First-principles data

With r²SCAN+rVV10, we obtain for the (1 1 0) surface plane of NaBi (space group P4/mmm) (7.2 Å film) a density of states within about 0.2 eV of the Fermi level of 0.892 states/eV per atom.
With DFT (LDA), we obtain for the (11-20) surface plane of InGaTe2 (space group R-3m) (8.3 Å film) a mean distance to the nearest neighbour of 2.775 Å, a distance between the film's outermost nuclei of 6.829 Å and a shortest distance between two atoms of 2.660 Å.
With PET-OMAD-S (machine-learned potential), we obtain for In3AlN4 (space group Pm) a volume of 14.1 Å³ per atom.
With DFT-PBE, we obtain for the (010) surface of Ge2N2O (space group Cc) (10.8 Å film) an electron affinity of 4.80 eV.
With DFT (r2SCAN), we obtain for a lead substitutional on molybdenum in WMoSi4 (space group Fddd) (1 in 4) a density of states within about 0.4 eV of the Fermi level of 0.317 states/eV per atom.
Calculations on a lithium substitutional on nickel in rutile nickel difluoride (space group P42/mnm) (1 in 8) with DFT-PBEsol (remark: not the ground state) yield a net spin moment of the cell of 14.96 μB and a largest spin moment on one atom of 1.774 μB.
With DFT-PBEsol, we obtain for the (11-20) surface plane of hafnium mononitride (space group P63mc) (6.9 Å film) a surface energy of 1.41 J/m².
With DFT-PBEsol, we obtain for the (11-20) surface of La2Al2I (space group P63/mmc) (4.4 Å film) a theoretical band gap of 0.00 eV.
Calculations on Ta3Nb3C2N4 (space group Cm) with MACE-MPA-0 (machine-learned potential) yield a bulk modulus of 322 GPa.
Calculations on the (1 0 0) surface plane of TiPdSi2 (space group Pmn21) (3.9 Å film) with DFT-PBE yield a surface energy of 1.25 J/m².
Calculations on a neutral H interstitial in monoclinic HfO2 (space group P21/c) (24-atom cell, Hf-rich) with PBE+rVV10L (remark: doubtful: it includes the strain energy of another functional's geometry) yield a formation energy of 2.57 eV.
With DFT-PBE, we obtain for Cd4Se3S (space group P-43m) a theoretical band gap of 0.57 eV.
With DFT (LDA), we obtain for a neutral nitrogen vacancy (site 8 of 8) in SnGe2Si3N8 (space group Pm) (28-atom cell, from the pure elements) (remark: doubtful: it includes the strain energy of another functional's geometry) a formation energy of 5.81 eV.
Calculations on a cobalt substitutional on nickel in TiNiSi2 (space group P4/mmm) (1 in 8) with DFT-PBE yield a density of states within about 0.4 eV of the Fermi level of 0.543 states/eV per atom.
Calculations on the (111) surface of fcc Ir (space group Fm-3m) (6.7 Å film) with DFT-PBE yield a density of states within about 0.2 eV of the Fermi level of 1.349 states/eV per atom.
Calculations on the (100) surface of WMo3N2 (space group Imm2) (8.4 Å film) with DFT-PBEsol yield a work function of 4.11 eV.